Computed values

When a (10-11)-oriented surface of Al₂RhLi in No. 166 is calculated with DFT-r2SCAN, the surface energy per unit area is 1.27 J m-2.
When the (110) surface of Cu(NO3)2 in I41/a is calculated with r2SCAN+U+rVV10, the surface energy per unit area is 0.12 J m-2.
We ran DFT-r2SCAN on a (10-11)-oriented surface of Ta₂TiCN₂ in No. 194 and found that its surface energy per unit area is 2.64 J m-2.
We ran r2SCAN+rVV10 on the (101) surface of VMnP in Pnma and found that its surface energy per unit area is 2.46 J m-2.
We ran r2SCAN+rVV10 on a (211)-oriented surface of La₄Te₃ in No. 220 and found that its surface energy per unit area is 0.98 J m-2.
When a (001)-oriented surface of Cu₂CaO₄ in No. 88 is calculated with DFT-r2SCAN, the surface energy per unit area is 1.45 J m-2.
When a (0001)-oriented surface of LiSbTeO₆ in No. 163 is calculated with DFT-r2SCAN (remark: may be polar), the surface energy per unit area is 0.84 J m-2.
When a (210)-oriented surface of Pa₂BiK₃O₉ in No. 65 is calculated with DFT-r2SCAN, the surface energy per unit area is 1.05 J m-2.
When a (011)-oriented surface of Mn₂C in No. 58 is calculated with DFT-r2SCAN, the surface energy per unit area is 1.86 J m-2.
We ran DFT-r2SCAN on the (111) surface of Lu2Ni2O7 in Fd-3m (no spin) (remark: may be polar) and found that its surface energy per unit area is 1.54 J m-2.
We ran DFT-r2SCAN on the (001) surface of Sn(AsO4)(OH)·H2O in P-1 and found that its surface energy per unit area is 0.33 J m-2.
We ran DFT-r2SCAN on a (100)-oriented surface of Hf₂TlS₄ in No. 13 and found that its surface energy per unit area is 0.13 J m-2.
When a (101)-oriented surface of omeiite (OsAs₂) is calculated with r2SCAN+rVV10, the surface energy per unit area is 1.78 J m-2.
We ran DFT-r2SCAN on the (011) surface of Y5SiSe4 in Immm and found that its surface energy per unit area is 0.84 J m-2.
We ran r2SCAN+rVV10 on the (31-1) surface of Ca4TeS3 in C2/m and found that its surface energy per unit area is 0.53 J m-2.
When a (010)-oriented surface of ordered Cd₀.₂₅Zn₀.₇₅O in No. 31 is calculated with r2SCAN+rVV10, the surface energy per unit area is 1.17 J m-2.
We ran r2SCAN+rVV10 on a (01-18)-oriented surface of Zn₇Hg₈GdPSe₈S₇ in No. 160 and found that its surface energy per unit area is 0.47 J m-2.
When a (10-10)-oriented surface of Ga₃Cu₃Ir₇Ti₇Li₃Sb₄ in No. 146 is calculated with DFT-r2SCAN (remark: may be polar), the surface energy per unit area is 1.66 J m-2.
We ran DFT-r2SCAN on a (112)-oriented surface of Ga₂SrB₂O₇ in No. 63 and found that its surface energy per unit area is 1.02 J m-2.
We ran r2SCAN+rVV10 on a (201)-oriented surface of KNO₃ in No. 59 and found that its surface energy per unit area is 0.30 J m-2.
We ran DFT-r2SCAN on a (10-12)-oriented surface of PtNi₃Mg₂ in No. 194 and found that its surface energy per unit area is 1.83 J m-2.
We ran r2SCAN+rVV10 on a (102)-oriented surface of InTlCl₂ in No. 99 and found that its surface energy per unit area is 0.29 J m-2.
In the lab, ZrO2 (monoclinic, P21/c) shows a mean surface energy of 3.4 J/m² (surface enthalpy, anhydrous surface, averaged over facets, calorimetry on nanoparticles). When a (111)-oriented surface of monoclinic ZrO₂ in No. 14 is calculated with DFT-r2SCAN, the surface energy per unit area is 1.35 J m-2.
We ran DFT-r2SCAN on the (010) surface of Na11AgBiNb3O16 in Cm and found that its surface energy per unit area is 0.93 J m-2.